Computed values

Formula, Theory, Barrier height for electrons going from Si₀.₅Ge₀.₃₇₅Sn₀.₁₂₅ to Si₀.₄₃₇₅Ge₀.₅₆₂₅ [eV], Barrier height for holes going from Si₀.₅Ge₀.₃₇₅Sn₀.₁₂₅ to Si₀.₄₃₇₅Ge₀.₅₆₂₅ [eV], Theoretical energy gap of Si₀.₅Ge₀.₃₇₅Sn₀.₁₂₅ [eV], Theoretical energy gap of Si₀.₄₃₇₅Ge₀.₅₆₂₅ [eV]
Si0.5Ge0.375Sn0.125/Si0.4375Ge0.5625 on Si(001), HSE06+SOC, 0.0795, 0.202, 0.452, 0.733